Calculated properties

Q: What does DFT (r2SCAN) give for tetragonal titanium zinc antimonide Ti5ZnSb2 (I4/mcm)?
A: The states at Fermi level with spin-orbit coupling is 0.69 per eV per atom.

Q: What does DFT (r2SCAN) give for rhombohedral intermetallic LaTa2Ni9 (R-3m)?
A: The states at Fermi level with spin-orbit coupling is 0.67 per eV per atom and the cohesive energy with spin-orbit coupling is 5.21 eV/atom.

Task: estimate the r²SCAN+rVV10 result for tetragonal cesium plutonium chloride Cs2PuCl4 (I4/mmm).
Answer: states at Fermi level with spin-orbit coupling 0.47 per eV per atom

Q: What does r²SCAN+rVV10 give for tetragonal RaGa2Po4 (I422)?
A: The states at Fermi level with spin-orbit coupling is 0.05 per eV per atom.

Task: estimate the DFT (r2SCAN) result for HfCo4Ge2 (P42/mnm).
Answer: states at Fermi level with spin-orbit coupling 0.58 per eV per atom

Q: What does DFT (r2SCAN) give for rhombohedral Pu2AsS (R-3m)?
A: The states at Fermi level with spin-orbit coupling is 1.91 per eV per atom.

Task: estimate the DFT (r2SCAN) result for tetragonal intermetallic Ta3Cr (P4/mmm).
Answer: states at Fermi level with spin-orbit coupling 1.06 per eV per atom and cohesive energy with spin-orbit coupling 6.44 eV/atom

Q: What does DFT (r2SCAN) give for monoclinic iridium gold antimonide IrAuSb4 (P21/c)?
A: The states at Fermi level with spin-orbit coupling is 0.15 per eV per atom.